Calculated properties

DFT (PBEsol) predicts that Rh_5/m-ZrO2(-111) (clean surface) (most stable configuration found, no reaction with the surface) (remark: the same calculation in r2SCAN+rVV10 missed its lab check; rests on an intact structure that is metastable against reacting with the surface) has an island binding energy per atom with respect to well-separated adatoms (> 0 if bound) of 1.36 eV and an energy cost of splitting off one atom as an isolated adatom of 1.96 eV.